Crystal, Space group, Case, Functional, Remark, Result
LaAu3SiAl, P2/m, -1.5% strain applied along the [100] axis, PET-MAD-S 1.6 (machine-learned potential), -, "energy relative to the unstrained cell 1.457 meV/atom; uniaxial stress, positive in tension -1.609 GPa"
CdZnSeTe, R3m, +1.5% strain applied along the [1-100] axis, DFT-LDA, -, "energy relative to the unstrained cell 1.131 meV/atom; uniaxial stress, positive in tension 0.901 GPa"
thortveitite-type Y2Si2O7, -, "uniaxially strained by +1% along [001], zero transverse strain", MACE-MPA-0 (machine-learned potential), -, "energy relative to the unstrained cell 0.769 meV/atom; uniaxial stress, positive in tension 1.823 GPa"
Co3Ni2Si10 (cobalt nickel silicide), C2/m, (001) in-plane biaxial strain of -3%, PET-OMat-S (machine-learned potential), -, "energy relative to the unstrained cell 16.60 meV/atom; mean in-plane stress, positive in tension -7.405 GPa"
KTiPCl, R3m, -1.5% strain applied along the [0001] axis, PET-OMat-S (machine-learned potential), -, "energy relative to the unstrained cell 0.947 meV/atom; uniaxial stress, positive in tension -0.855 GPa"
Ti4CN, I-4m2, +1% biaxial strain in the (001) plane, PET-MAD-S 1.6 (machine-learned potential), -, "energy relative to the unstrained cell 3.188 meV/atom; mean in-plane stress, positive in tension 3.878 GPa"
InSe (indium selenide), I4/mcm, -3% strain applied along the [001] axis, DFT (PBEsol), -, "energy relative to the unstrained cell 5.149 meV/atom; uniaxial stress, positive in tension -2.074 GPa"
Ca2Sc2CAs2, P-6m2, "uniaxially strained by +3.6% along [0001], zero transverse strain", r2SCAN meta-GGA, -, "energy relative to the unstrained cell 11.36 meV/atom; uniaxial stress, positive in tension 4.177 GPa"
monoclinic CsH2PO4, P2_1/m, (001) in-plane biaxial strain of +0.75%, DFT (PBE), -, "energy relative to the unstrained cell 0.105 meV/atom; mean in-plane stress, positive in tension 0.357 GPa"
PTeAsSe2, -, "two-dimensional (2D) nanosheet, in-plane uniaxial ε = +3%, ⊥ shortest lattice translation", MACE-MPA-0 (machine-learned potential), doubtful: it relaxed to a cell whose proportions differ from the given one's by over 8%, "energy relative to the unstrained cell -0.007 meV/atom; uniaxial stress, positive in tension -0.095 N/m"
Fe3CoNi8, P2/m, "+3% biaxial strain in the (010) plane, other dimensions held", MEAM (force field), -, "energy relative to the unstrained cell 24.49 meV/atom; mean in-plane stress, positive in tension 10.82 GPa"
Hf2ZrCr2N5 (hafnium zirconium chromium nitride), R3m, (0001) in-plane biaxial strain of +1%, MACE-MPA-0 (machine-learned potential), -, "energy relative to the unstrained cell 2.705 meV/atom; mean in-plane stress, positive in tension 4.054 GPa"
AuTe2I, Pmma, (010) in-plane biaxial strain of +3%, PBE+D3, -, "energy relative to the unstrained cell 9.316 meV/atom; mean in-plane stress, positive in tension 1.552 GPa"
Y2Ga2AlInN6, P1, (001) in-plane biaxial strain of +0.8%, PET-MAD-S 1.6+D3(BJ) (machine-learned potential), -, "energy relative to the unstrained cell 1.555 meV/atom; mean in-plane stress, positive in tension 2.220 GPa"
Zn2Hg2S2TeSe, Pm, (001) in-plane biaxial strain of -1.5%, DFT (PBE), -, "energy relative to the unstrained cell 3.219 meV/atom; mean in-plane stress, positive in tension -1.250 GPa"
ZB GaAs, -, (001) in-plane biaxial strain of -1%, r2SCAN meta-GGA, -, "energy relative to the unstrained cell 1.870 meV/atom; mean in-plane stress, positive in tension -1.267 GPa"